Computed values

At the DFT-r2SCAN level, rhombohedral In$_2$Ga$_2$AlSb$_5$ (R3m, no. 160) shows a formation enthalpy of -0.2 eV/atom. According to PET-OMat-S (machine-learned potential), CoNi6 (C2/m) has a formation enthalpy of 0.0 eV/atom.